Formula	Symmetry	Functional	Remark	Result
trigonal TiP2O6F2	P-3m1, no. 164	HSE06+D3	-	calculated band gap 4.13 eV
triclinic ZnFeP2O7	P1, no. 1	PBEsol+SOC	doubtful: it includes the strain energy of another functional's geometry	energy of mixing from Fe2P2O7 and Zn2P2O7 in the C2/m structure 6.071 meV/atom